- Au4Ag5 (I4/mmm), (110) surface, 18.3 Å film: DFT-r2SCAN E_vac − E_F 4.7 eV
- BaPdTe (I41md, tetragonal): DFT-HSE06 calculated lowest direct band-gap energy E_dir 1.019 eV, hole eff. mass (directional harmonic avg.) 0.329 m_e
- Nb3B2 (P4/mbm, tetragonal), niobium-site magnesium (12-fold site), on 1 of 18 sublattice sites: DFT-r2SCAN ΔE_sub 1.5 eV
- Ir7NiSn2Ge2 (Cm, monoclinic): SevenNet-l3i5 (machine-learned potential) polycrystalline shear wave velocity 1.744 km s⁻¹, θ_D from elastic constants 235.8 K
- Sc4Ru2GaSn (R-3m, rhombohedral), neutral antisite scandium on the gallium sublattice, 32-atom cell, μ_i = μ_i(pure element): DFT-PBEsol formation enthalpy 1.9 eV
- WTi2Si2C5 (R3m, rhombohedral): DFT-r2SCAN lattice parameter along the a axis 3.178 Å, lattice parameter c 40.97 Å
- SiSn (Pnnm, orthorhombic), (100) surface, H-terminated 12.0 Å slab: DFT-PBEsol E_vac − E_VBM 4.7 eV
- Ag6Zn6Sn (C2/m), Ga substituting for Zn (site 1 of 2), 1 in 12: DFT-r2SCAN cell length b 8.761 Å, lattice parameter c 5.089 Å, ⟨d⟩ from the doped site to its 10 NNs 2.713 Å, relative change in mean atomic volume 0.888 %
- TaWN (P31m, trigonal), (10-10) surface, slab thickness = 4.5 Å: DFT-r2SCAN ⟨d_NN⟩ 2.008 Å, separation of the film's two opposite outermost atomic planes 3.061 Å, min. internuclear distance 1.977 Å
- V3MnGa2C2 (P3m1): DFT (LDA) (remark: doubtful: it includes the strain energy of another functional's geometry) formation energy from the elements -0.5 eV/atom
- Sn3PtS7Te (R3m, rhombohedral), neutral antisite sulfur on the tin sublattice, 24-atom cell, μ_i = μ_i(pure element): DFT-r2SCAN formation enthalpy 2.8 eV
- TiNb2Sb (P42/mmc, tetragonal), antimony-site tin, on 1 of 8 sublattice sites: DFT-r2SCAN lattice parameter along the a axis 5.252 Å, lattice parameter c 5.277 Å, ⟨d⟩ from the doped site to its 12 NNs 2.953 Å, relative change in mean atomic volume 0.188 %
- Ga3Al2N4P (Cm): RS-DDH calculated largest eigenvalue gap in the neighborhood of the Fermi level 1.459 eV, calculated HOMO-LUMO gap 1.459 eV
- AgAuGa2Se4 (I-4), Sn substituting for Ga (site 1 of 2), 1 in 10: DFT-r2SCAN ΔE_sub 1.5 eV
- MgCd4HgTe6 (Cm, monoclinic), neutral cadmium monovacancy (site 3 of 4), 36-atom cell, μ_i = μ_i(pure element): PET-MAD-S 1.6 (machine-learned potential) formation enthalpy 2.4 eV
- CrMoRu6Al4 (Amm2, orthorhombic): MACE-MPA-0 (machine-learned potential) atomic volume 14 Å3/atom
- Fe2CoPt2Ni (P4mm), (110) surface, 5.6 Å film: mTASK calculated bandgap energy 0.0 eV
- MgAl2GeO6 (C2/c, monoclinic), (110) surface, slab thickness = 12.5 Å: DFT-HSE06 E_vac − E_VBM 7.5 eV
- Mg2YAg (F-43m, cubic), (110) surface, slab thickness = 12.4 Å: DFT-HSE06 calculated bandgap energy 0.0 eV
- Ti2CoNi2Si4 (P3m1), (11-20) surface, 5.8 Å film: DFT-r2SCAN surface energy per unit area 2.2 J m-2
- MgIrGe (P4/nmm, tetragonal), (100) surface, slab thickness = 6.1 Å: DFT-r2SCAN near-Fermi-level density of states (DOS, window half-width ≈ 0.2 eV) 0.491 states/eV per atom
- Y5Cu4Al (P4/mmm, tetragonal), (110) surface, slab thickness = 9.7 Å: MACE-MPA-0 (machine-learned potential) surface energy per unit area 1.0 J m-2
- nickel diphosphide (Pnnm, orthorhombic), nickel-site copper, on 1 of 8 sublattice sites: PET-OMat-S (machine-learned potential) ΔE_sub 1.6 eV
- Ge5Si (C2/m, monoclinic): PET-OMAD-S (machine-learned potential) θ_D from elastic constants 342.4 K